formula	space group	case	functional	result
Ti4Al3Si5	Amm2	(001) surface, another cut	r²SCAN	surface energy per unit area 1.65 J m⁻²
Li2Ca2SiTe	Pmc21	-	HSE	theoretical direct gap E$_{g}$^dir 0.58 eV; theoretical band gap with SOC 0.57 eV
tetragonal titanium molybdenum nitride Ti$_{11}$Mo$_{5}$N$_{15}$	P4mm, No. 99	-	r²SCAN	average volume per atom 9.8 Å³ per atom
monoclinic lithium hafnium selenide Li$_{2}$HfSe$_{3}$	C2/m, No. 12	-	r²SCAN	rigidity modulus 29 GPa; E 71 GPa